Calculated properties

According to r²SCAN, tetragonal Al5 Cs3 Ga4 in I-4m2, tetragonal has an electron effective mass of 0.40 mₑ. At the r²SCAN+rVV10 level, monoclinic C8H22I6N2Pb in P21/c, monoclinic shows an electron effective mass of 0.47 mₑ. At the r²SCAN level, tetragonal Ca1 O3 Sn1 in I4/mcm, tetragonal shows an electron effective mass of 0.33 mₑ. According to r²SCAN+rVV10, orthorhombic Br1 I2 K3 in Immm, orthorhombic has an electron effective mass of 0.36 mₑ. According to r²SCAN+rVV10, monoclinic Cs1 P2 S3 Sc1 Se4 in C2, monoclinic has an electron effective mass of 0.66 mₑ. According to r²SCAN, Mg3SeS2 in Cc has an electron effective mass of 0.26 mₑ. According to r²SCAN+U, trigonal Br9 Cs3 Li2 U1 in P-3m1, trigonal has an electron effective mass of 8.30 mₑ. At the r²SCAN+rVV10 level, monoclinic Mn1 S2 in C2/m, monoclinic shows an electron effective mass of 1.10 mₑ. At the r²SCAN+rVV10 level, orthorhombic Cu1 S2 Sb1 in Pnma, orthorhombic shows an electron effective mass of 0.54 mₑ. According to r²SCAN+U, rhombohedral C4 Mn3 O12 Sr1 in R32, rhombohedral has an electron effective mass of 1.70 mₑ. According to r²SCAN, tetragonal ordered Mg0.9375Zn0.0625O in P4/mmm, tetragonal has an electron effective mass of 0.38 mₑ. According to r²SCAN+rVV10, triclinic C22H36CuN6O12 in P-1, triclinic has an electron effective mass of 21.00 mₑ. At the r²SCAN level, U(BH4)3 in Fm-3c shows an electron effective mass of 0.81 mₑ. At the r²SCAN+rVV10 level, C15H12O7 in P-1 shows an electron effective mass of 3.50 mₑ. According to r²SCAN+rVV10, tetragonal Br9 O4 Pb8 Tl1 in P4/n, tetragonal has an electron effective mass of 0.85 mₑ. According to r²SCAN+rVV10, ZrS2Br2 in P-1 has an electron effective mass of 3.90 mₑ. According to r²SCAN+rVV10, monoclinic C12H9BrClN3O3 in Cc, monoclinic has an electron effective mass of 15.00 mₑ. At the r²SCAN+rVV10 level, RbCuICl6 in C2 shows an electron effective mass of 17.00 mₑ. According to r²SCAN, tripod kagome Gd3Mg2Sb3O14 has an electron effective mass of 0.42 mₑ. According to r²SCAN, Na4CePu3S8 in R-3m has an electron effective mass of 16.00 mₑ. At the r²SCAN+rVV10 level, C13H22B2N2Zn in P-1 shows an electron effective mass of 3.00 mₑ. At the r²SCAN level, Ag2ZnAlF7 weberite shows an electron effective mass of 0.54 mₑ. According to r²SCAN, AgAs2 in P21/c has an electron effective mass of 0.24 mₑ. At the r²SCAN+U level, triclinic Co1 Mn2 O24 P6 V3 in P1, triclinic shows an electron effective mass of 7.70 mₑ.